First-principles data

Calculations on Cs2HgIBr3 (space group Immm) with RS-DDH yield a calculated minimum vertical band gap of 3.257 eV.
With r2SCAN, we obtain for Fr2WOCl5 (space group I4mm) (under 2 GPa) (remark: without LO-TO splitting) a top zone-centre optical mode of 966 cm⁻¹.
With r2SCAN+D3(BJ), we obtain for RhScAl2S6 (space group R-3) an electron effective mass m* of 1.01 m_0.
Calculations on Cs2HgBr (space group Cmcm) with PET-MAD-S 1.6 (machine-learned potential) yield a volume of 50.8 Å³ per atom.
Calculations on Au2Al3 (space group P-3m1) with HSE12s yield a density of states N(E) averaged over approximately EF ± 0.2 eV of 0.261 states/eV per atom.
With HSE12s, we obtain for Li4ZrS4 (space group I-42m) an electron effective mass m* of 0.71 m_0.
Calculations on PdPtNi2GeSi (space group P4mm) with optPBE-vdW yield a density of states N(E) averaged over approximately EF ± 0.4 eV of 0.245 states/eV per atom and an energy relative to the composition-weighted average of Pt2Ni2GeSi and Pd2Ni2GeSi in their P4mm forms of -9.931 meV per atom.
Calculations on Rb2NbCl6 (space group Fm-3m) with LDA yield a calculated band-gap energy of 0.00 eV.
Calculations on Mo2Sn2PtS10 (space group P-3m1) with rVV10 yield a bulk modulus of 45 GPa.
With LC-ωPBE, we obtain for SnSi2Ge3 (space group Cm) a calculated band-gap energy of 4.99 eV.
With r2SCAN, we obtain for ScPb2NbO6 (space group Amm2) a bulk modulus of 107 GPa.
With SevenNet-0 (machine-learned potential), we obtain for ZrNbAl4 (space group P6/mmm) a volume of 17.4 Å³ per atom.